Computed values

When a defect pair of Ti substituting for Hf and F substituting for O in ordered Hf0.5Zr0.5O2 (Pc, monoclinic) (polar orthorhombic phase, Hf and Zr in alternate (001) planes, charge -1, spin 1, on the O site with 2 Hf and 1 Zr at a mean 2.11 Å, about C1 symmetry, nucleus: Ti with 6 O at 2.16 to 2.40 Å and 1 F at 2.19 Å, part of the defect and with the most spin) is calculated with PBEsol on HSE06 geometries (remark: transition-metal guests' couplings missed their lab check; the orbital term is left out, and may be large), the A_dip(⁴⁷Ti) (A∥ = A_iso + 2A_dip) is -2.39 MHz.
When Sn on Hf's site next to Ti on Hf's site in monoclinic HfO2 (P21/c) (charge +1, spin 1/2, about C1 symmetry, nucleus: Ti with 7 O at 1.89 to 2.24 Å, part of the defect, 2.06 Å from the atom with the most spin) is calculated with DFT-HSE06 (remark: transition-metal guests' couplings missed their lab check; the orbital term is left out, and may be large), the A_dip(⁴⁷Ti) (A∥ = A_iso + 2A_dip) is -0.27 MHz.
When Ti on Al's site next to interstitial H in wurtzite AlN (P63mc) (charge -2, spin 1, about Cs symmetry, nucleus: Ti with 1 H at 1.76 Å and 4 N at 2.11 to 2.19 Å, part of the defect and with the most spin) is calculated with DD-PBE0 on HSE06 geometries (remark: transition-metal guests' couplings missed their lab check; the orbital term is left out, and may be large), the A_dip(⁴⁷Ti) (A∥ = A_iso + 2A_dip) is -1.45 MHz.
We ran PBEsol on HSE06 geometries on Re on Ti's site in rutile TiO2 (P42/mnm) (charge 0, spin 3/2, about D2h symmetry, nucleus: Ti with 6 O at 1.92 to 2.00 Å, 2.99 Å from the atom with the most spin, mean of 2 alike) (remark: hardly checked against measurements for such a metal; the orbital term is left out, and may be large) and found that its A_dip(⁴⁷Ti) (A∥ = A_iso + 2A_dip) is -0.01 MHz.
When Pd substituting for Ti in tetragonal O3SrTi (I4/mcm, tetragonal) (charge -2, spin 1, about Ci symmetry, nucleus: Ti with 6 O at 1.80 to 2.02 Å, 3.89 Å from the atom with the most spin, mean of 2 alike) is calculated with DFT-HSE06 (remark: hardly checked against measurements for such a metal; some of the distortion may be the host's own; the orbital term is left out, and may be large), the A_dip(⁴⁷Ti) (A∥ = A_iso + 2A_dip) is -0.61 MHz.
When a defect pair of Ti substituting for Si and a Si-on-N antisite defect in beta-N4Si3 (charge +2, spin 3/2, on the N site with 3 Si at a mean 1.74 Å, about Cs symmetry, nucleus: Ti with 5 N at 2.34 to 2.75 Å and 3 Si at 2.56 to 2.66 Å, part of the defect and with the most spin) is calculated with r²SCAN on HSE06 geometries (remark: transition-metal guests' couplings missed their lab check; the ground state is unsure; the orbital term is left out, and may be large; in a test radical the isotropic part was over 25% off the all-electron value), the A_dip(⁴⁷Ti) (A∥ = A_iso + 2A_dip) is 0.80 MHz.